First-principles data

* Zn3Al2SeS5 (space group R3), (11-20) surface: r2SCAN+rVV10 surface formation energy 0.7 J/m²
* Sb3AsTe3 (0001) surface (space group #166): r2SCAN+rVV10 surface formation energy 0.2 J/m²